Computed values

GaHf4Si (space group P4/mcc) by linear response in PBEsol → EPC constant λ 0.36
O6PtSr4 (space group R-3c) by r2SCAN meta-GGA → crystallographic density D_x 6.52 g/cm3, E_hull (compound itself excluded from the hull) -83 meV atom⁻¹, cohesive energy E_c 5.19 eV atom⁻¹
Ag3Ga8Mg3 (space group Immm) by r2SCAN meta-GGA → volume 17.8 Å^3/atom
AlCa2Pd3 (space group R-3m) by r2SCAN meta-GGA → RMS Fermi velocity v_F,rms 5.93 10⁵ m/s, Drude plasma frequency for E ∥ a 3.85 eV, plasma frequency for light polarized along b 3.85 eV, ħω_p,c 5.42 eV
AsGeTe2Zr2 (space group P-4m2) by derived from Eliashberg theory (on r2SCAN's linear response, with PBEsol's spin-orbit correction) → thermodynamic critical magnetic field at 0 K 0 mT
NiPdSi2 (space group Pmc21) by r2SCAN meta-GGA → RMS Fermi velocity v_F,rms 7.33 10⁵ m/s, Drude plasma frequency for E ∥ a 5.05 eV, plasma frequency for light polarized along b 4.35 eV, ħω_p,c 5.82 eV
C4NbTi3 (space group R-3m) by r2SCAN+rVV10 → formation energy -0.94 eV atom⁻¹
AlO6TeY (space group P-31c) by r2SCAN meta-GGA → net magnetic moment μ 0.00 μ_B/atom
Ga3AlSe4 (space group P63mc), (0001) surface by r2SCAN+rVV10 → surface formation energy 0.13 J/m^2
BrI2N3Sr6 (space group P-3m1) by Boltzmann equation in r2SCAN → wave-like tunneling fraction of the lattice thermal conductivity at 300 K from the Boltzmann transport equation with r2SCAN 6.90 %, highest-to-lowest directional ratio of lattice thermal conductivity κ_l at 300 K obtained by solving the BTE with r2SCAN force constants 1.96, lattice thermal conductivity along the least conductive direction at 300 K (BTE, r2SCAN) 1.72 W m-1 K-1, ⟨Γ/ω⟩ (phonon BTE, r2SCAN, 300 K) 3.55 %, orientation-averaged phonon thermal conductivity at 300 K from r²SCAN Boltzmann transport calculations 2.82 W m-1 K-1, average lattice thermal conductivity at 300 K for a grain size of 20 nm (r2SCAN) 1.7 W m-1 K-1
HSiY (space group Cmcm), (0 2 1) surface by r2SCAN meta-GGA → surface formation energy 1.04 J/m^2
CuGe2LaNi (space group P4/nmm) by r2SCAN meta-GGA → volume 17.5 Å^3/atom
Ge3Se14Sm6 (space group P3) by Boltzmann equation in r2SCAN+rVV10 → wave-like tunneling fraction of the lattice thermal conductivity at 300 K from the Boltzmann transport equation with r2SCAN 18.81 %, maximum-to-minimum directional phonon thermal conductivity ratio at 300 K from vdW-corrected r²SCAN 1.11, lowest directional κ_L at 300 K (r2SCAN+vdW) 1.14 W m-1 K-1, average frequency-normalised phonon broadening at 300 K from r2SCAN including dispersion interactions 2.1 %, orientation-averaged phonon thermal conductivity at 300 K from r²SCAN Boltzmann transport calculations 1.19 W m-1 K-1
Co4Fe3Ge (space group P4/mmm), (1 1 3) surface by r2SCAN meta-GGA → surface formation energy 2.45 J/m^2
Y4GeN3 (space group P63/mmc) by r2SCAN meta-GGA → volume 16.9 Å^3/atom
Cu2GeMgTe4 (space group I-4) by r2SCAN meta-GGA → net magnetic moment μ 0.00 μ_B/atom